At the r2SCAN+rVV10 level, the (210) face of VMnP (Pnma) shows a work function of 4.53 eV. At the DFT-PBEsol level, the (103) face of Zr5Ag2H8 (I4/mmm) shows a work function of 3.89 eV. According to DFT-r2SCAN, the (11-22) face of Sc5AgPb3 (P63/mcm) has a work function of 3.80 eV. According to DFT-PBEsol, the (20-1) face of Nb6O (C2/m) has a work function of 3.88 eV.